Calculated properties

[transition-state theory on HSE06//r2SCAN+rVV10 with r2SCAN+rVV10's prefactor] isolated Zr adatom on siloxane-terminated α-quartz SiO2(0001) (remark: the same calculation in r2SCAN+rVV10 missed its lab check on barriers; only a scale, as the barrier is under 3 kT): per-path rate constant for hopping in the lowest-barrier direction at 25 °C = 1.8e+12 s⁻¹, per-path rate constant for hopping in the lowest-barrier direction at 100 °C = 2e+12 s⁻¹, per-path rate constant for hopping in the lowest-barrier direction at 250 °C = 2.3e+12 s⁻¹, per-path rate constant for hopping in the lowest-barrier direction at 400 °C = 2.5e+12 s⁻¹
[r2SCAN+rVV10//rev-vdW-DF2] solid Fe(C11H16N)2, molecular crystal, space group P21212, 2 formula units per primitive cell (remark: the same calculation in rev-vdW-DF2 missed its lab check on differences between like compounds): static sublimation energy without vibrational contributions = 140.7 kJ mol⁻¹, ΔH_subl at T = 298 K = 137.2 kJ mol⁻¹
[rev-vdW-DF2//r2SCAN+rVV10] initially bare NiSi(010), in the setting Pnma, whose b is the shortest axis, after adsorbing 21.3 O per nm², reaction O(g) → O(surface), 1.13 nm² cell (remark: not checked against measurements; a rebuilt layer, which a real surface needn't reach; the starting surface has a lower form): mean energy change of the reaction on going from zero to this coverage = -6.91 eV
[LAK on r2SCAN geometries] 3C-SiC (F-43m) with Se on 1.56% of the C sites (7.6×10²⁰ cm⁻³), periodic array of neutral dopants, at the undoped r2SCAN lattice, no spin-orbit coupling (remark: the same calculation in HSE06 missed its lab check; the mass is rough, as the band is strongly mixed): electron conductivity effective mass = 0.375 m_0, unscreened plasma frequency = 2.36 eV
[DD-r2SCAN + one-dimensional multiphonon theory with HSE06 coupling] 3C-gallium phosphide, Ga-site Ir, overall spin moment 3 μB when the defect charge is -1, 2 μB when it is -2 (remark: the spin is unsure; from an extrapolated curve; such values missed their lab check badly, and real capture can be far faster): σn (direct multiphonon, 300 K, q = -1) = 9.2e-18 cm²
[DFT (r2SCAN)] monoclinic hafnium oxide in P2_1/c, complex of Hf-site Sc and O-site C, lowest formation energy configuration for each q (remark: the spin is unsure; its two charges lie on unlike sites or axes; not checked against measurements): E(2+/+) - E_VBM = 2.19 eV, pressure coefficient of ε(+2/+1) − EV = 19 meV/GPa, pressure coefficient of EC − ε(+2/+1) = -14 meV/GPa
[harmonic transition-state theory on optB88-vdW//rev-vdW-DF2] the reaction CH3OH* → CH3* + OH* on Mo(110) precovered with 5.3 Cl per nm², 1.12 nm² cell (remark: the same calculation in rev-vdW-DF2 missed its lab check on clean surfaces' barriers; a structure isn't fully relaxed; a lower path, on which other bonds change too, may exist): log10 of the rate constant of the forward reaction in s⁻¹ at 200 °C = 1.7, log10 of the rate constant of the forward reaction in s⁻¹ at 300 °C = 3.8, log10 of the rate constant of the forward reaction in s⁻¹ at 400 °C = 5.4, decadic logarithm of the reactive sticking coefficient at 300 °C in the absence of blocking by the layer = -6.9
[DFT (r2SCAN)] C at the Σ3 (112)[1-10] symmetric tilt grain boundary in bcc Ta, one solute atom per 0.80 nm² (remark: not checked against measurements; the host has moments that may be an artifact): FS segregation energy with the solute in its most stable site on either fracture surface, interstitial site in bulk Ta as zero (negative = bound) = -0.15 eV
[HSE06 on r2SCAN geometries] a-In-Zn-O (cation ratio In:Zn = 1:1), O atom (bonded to 3 In and 1 Zn; 3.96 Å from the defect) at interstitial H (charge +1; as a hydroxyl; nearest metals In at 2.6 Å, In at 2.7 Å, In at 2.7 Å, In at 2.8 Å and In at 2.9 Å) (remark: such values missed their lab check; a learned potential made the glass): NQCC C_Q for ¹⁷O = -2.60 MHz
[DD-PBE0 on HSE06 geometries] zincblende indium phosphide, complex of H at an interstitial site and In-site Si, charge +1, spin 1/2, about C3v symmetry, nucleus: P with 4 In at 2.55 to 2.56 Å, 8.67 Å from the atom with the most spin, mean of 3 alike (remark: this charge is never the stable one): net spin within the atom's Voronoi cell = 0.015 electrons
[G0W0@ωB97X-D3(BJ)//ωB97X-D3(BJ)] gaseous Ir(CO)(NO), name: carbonyl(nitrosyl)iridium (remark: not checked against measurements): IE of occupied level 7, numbered from the top with degenerate levels merged = 16.9 eV, IE of occupied level 8, numbered from the top with degenerate levels merged = 16.9 eV, IE of occupied level 9, numbered from the top with degenerate levels merged = 18.0 eV, IE of occupied level 10, numbered from the top with degenerate levels merged = 19.1 eV, IE of occupied level 11, numbered from the top with degenerate levels merged = 23.0 eV, IE of occupied level 12, numbered from the top with degenerate levels merged = 34.6 eV
[HSE06 on r2SCAN+rVV10 geometries] polar orthorhombic (Pca21) ZrO2 with La on 6.25% of the cation sites and compensating vacancies on 1.56% of the O sites, +2% biaxially strained (001) film, disorder represented by a single Zr30La2O63 SQS, concerted polarization flip along the tetragonal pathway (remark: not checked against measurements): ferroelectric switching barrier = 27.8 meV per formula unit
[BEEF-vdW on rev-vdW-DF2 geometries] clean GaN(10-10) surface, ordered monolayer of the carboxylic acid C13H26O2 (R-COOH → RCOO* + H*, R = dodecyl, H* on a surface anion), 4.06 × 10¹⁴ molecules/cm², 2 per cell (remark: this kind of calculation missed its lab check; such changes were mostly too negative): vacuum level shift ΔE_vac on coating, excluding band bending = -0.80 eV
[DFT (r2SCAN)] Mn segregant at the N-terminated Rh(111)/WC-type TaN(0001) coincidence interface, 1 solute per 1.00 nm², 16:13 surface unit cell match, twist angle 13.9°, TaN strain 1.5% and 1.5% (remark: this method missed its lab check; an idealized interface, with no sites tried inside the TaN; the host has moments that may be an artifact; the fracture surfaces are metastable): Rice-Wang change in work of separation per solute atom, solute on the Rh fracture surface (negative if embrittling) = 0.41 eV, change in work of separation per unit area (solute on the Rh fracture surface) = 0.07 J m⁻²
[DFT (r2SCAN)] a-In-Ga-O (cation ratio In:Ga = 1:1), metal atom (of those within 4 Å) whose 1s level changes most at an O vacancy (charge +2) (remark: such values missed their lab check; a learned potential made the glass; some sites include a lasting rearrangement of the glass): average magnitude of C_Q(⁷¹Ga) over 11 such Ga sites = 21.6 MHz, smallest absolute ⁷¹Ga NQCC (C_Q) across 11 sites where that atom is Ga = 7.8 MHz, maximum magnitude of C_Q(⁷¹Ga) over 11 such Ga sites = 35.8 MHz, 1σ dispersion of the absolute quadrupole coupling constant C_Q of gallium-71 over 11 sites occupied by gallium = 9.4 MHz, mean absolute ⁷¹Ga quadrupolar coupling constant C_Q for the 5 GaO_4 sites = 26.3 MHz, mean absolute ⁷¹Ga quadrupolar coupling constant C_Q for the 6 GaO_5 sites = 17.6 MHz
[r2SCAN + harmonic transition-state theory] an O vacancy near the interface of Al2O3 on As-terminated GaAs(001), 5.9 Å into the amorphous Al2O3 from interface 1, the upper As-terminated (001) face of GaAs against Al2O3, total charge +1, reaction: H in the O vacancy → the vacancy + H on a nearby anion (remark: one path at one site in one model; may include a change elsewhere in the stack; only H's modes are counted; no tunnelling; not checked against measurements): H/D KIE for the forward step at 125 °C = 1.8, H/D KIE for the forward step at 400 °C = 1.6
[ωB97X-D3(BJ)] the transition state of the gas-phase protolysis WCl2I3 + HI → WClI4 + HCl, doublet path: H-Cl distance (forming bond) = 1.70 Å, Mayer bond order of the developing hydrogen–chlorine bond = 0.31
[DFT (PBEsol)] Pd at the coincidence interface between Ru(0001) and bcc Ta(110), solute coverage 1 atom per 0.76 nm², 6:5 coincidence cell, 19.5° rotation, Ta strained 0.2% and -1.8% (remark: the same calculation in r2SCAN missed its lab check; an idealized interface, with no sites tried inside the Ta; the conductor would break within itself first): Rice-Wang change in work of separation per solute atom, solute on the Ru fracture surface (negative if embrittling) = -0.37 eV
[DFT (r2SCAN)] hexagonal molybdenum monocarbide in P-6m2, brittle cleavage parallel to the (11-20) crystallographic plane, WC structure, interlayer spacing of 1.46 Å at the cut, mixed Mo/C termination on both faces: energy per unit area to pull the two half-crystals rigidly apart by 0.15 Å = 0.271 J m⁻², energy per unit area to pull the two half-crystals rigidly apart by 0.3 Å = 0.929 J m⁻², energy per unit area to pull the two half-crystals rigidly apart by 0.45 Å = 1.780 J m⁻², energy per unit area to pull the two half-crystals rigidly apart by 0.54 Å = 2.326 J m⁻², energy per unit area to pull the two half-crystals rigidly apart by 0.6 Å = 2.691 J m⁻², energy per unit area to pull the two half-crystals rigidly apart by 0.8 Å = 3.852 J m⁻²
[optB88-vdW//rev-vdW-DF2] reaction SiH4* + F* → SiH3* + HF* on Ru/Si-terminated CsCl-type RuSi(110) precovered with 12.3 F per nm², slab cell with a surface area of 0.97 nm² (remark: the same calculation in rev-vdW-DF2 missed its lab check on clean surfaces' barriers; the layer has a lower arrangement that the search missed; the surface itself rearranges; the layer rearranges into a lower form than its reference; may include a further rebuilding of the surface; it binds differently on the clean surface): change in transition-state energy from the clean surface, with both energies relative to the gas = 1.99 eV
[rev-vdW-DF2] sublimation Hf2(C8H14NO2)2(OiPr)6(s) → Hf2(C8H14NO2)2(OiPr)6(g) (C8H14NO2 has SMILES COCCN=C(C)C=C(C)[O-]), molecular crystal, P-1, Z = 1 per primitive cell, hypothetical packing taken from the Zr analogue (remark: this method missed its lab check on differences between like compounds; this functional's sublimation energies depend on the pseudopotentials): static sublimation energy without vibrational contributions = 196.9 kJ mol⁻¹, ΔH_subl at T = 298 K = 194.2 kJ mol⁻¹, negative of the intermolecular contribution to the lattice energy (−U_inter) = 221.3 kJ mol⁻¹, energy of the gas-phase optimised molecule relative to the isolated molecule in its crystal conformation = -24.4 kJ mol⁻¹
[HISS] O atom in an interstitial position near the boundary between monoclinic HfO2(001) and amorphous SiO2, 0.3 Å into the monoclinic HfO2 from interface 2, bonded to 2 Si at charge +2, bonded to 2 Si at charge -2 (remark: one site in one model; the defect moves or rebonds away from this site; its depth differs with its charge; the same calculation in HSE06 missed its lab check): U_eff = E(q+1) + E(q−1) − 2E(q) at q = +1 = 0.39 eV, U_eff = E(q+1) + E(q−1) − 2E(q) at q = 0 = 1.34 eV
[PBEsol on HSE06 geometries] Si2N2O in Cmc21, Al on Si's site next to P on Si's site, charge +1, spin 1/2, about C1 symmetry, nucleus: N with 2 Si at 1.69 to 1.71 Å and 1 Al at 1.80 Å, 2.88 Å from the atom with the most spin: isotropic part of the nitrogen-14 hyperfine tensor = 5.33 MHz, dipolar hyperfine coupling T of ¹⁴N (A∥ = A_iso + 2T) = 4.94 MHz, ¹⁴N nuclear quadrupole coupling constant = -0.82 MHz, net spin within the atom's Voronoi cell = 0.103 electrons
[hybrid DFT (HSE06)] wurtzite beryllium oxide, Be-site Bi: nearest-neighbour Bi–O distance, charge state 0 = 2.12 Å, Bi dopant offset from the lattice site at q = 0 = 0.17 Å, nearest-neighbour Bi–O distance, charge state -1 = 2.15 Å, Bi dopant offset from the lattice site at q = -1 = 0.26 Å, nearest-neighbour Bi–O distance, charge state -2 = 2.15 Å, Bi dopant offset from the lattice site at q = -2 = 0.29 Å